Compound; System; Functional; Shortest bond length between an Hf atom of the adsorbate and an Cu atom of the surface [Å]
adsorbed HfBr4 on bare Cu(111); undissociated, 1.14 molecules/nm²; vdW-DF2; 2.71